Q: What does LDA against the same mixture relaxed again give for TaGe (P2$_{1}$3) (compare: mixture)?
A: The E(compound) − E(competing-phase mixture) in DFT-LDA is -23 meV atom⁻¹.

Q: What does LDA against the same mixture relaxed again give for molybdenum borocarbide (Mo$_{2}$BC) (Cmcm) (compare: mixture)?
A: The E(compound) − E(competing-phase mixture) in DFT-LDA is 51 meV atom⁻¹.

Q: What does LDA against the same mixture relaxed again give for LiPt7 (Fm-3m) (compare: mixture)?
A: The E(compound) − E(competing-phase mixture) in DFT-LDA is -37 meV atom⁻¹.

Q: What does LDA against the same mixture relaxed again give for ScAu$_{2}$Al (Fm-3m) (compare: mixture)?
A: The E(compound) − E(competing-phase mixture) in DFT-LDA is 8 meV atom⁻¹.

Task: estimate the LDA against the same mixture relaxed again result for HfCuSi$_{2}$ (P4/nmm) (compare: mixture).
Answer: E(compound) − E(competing-phase mixture) in DFT-LDA -13 meV atom⁻¹

Q: What does LDA against the same mixture relaxed again give for Hf$_{5}$Si$_{3}$ (P6$_{3}$/mcm) (compare: mixture)?
A: The E(compound) − E(competing-phase mixture) in DFT-LDA is 35 meV atom⁻¹.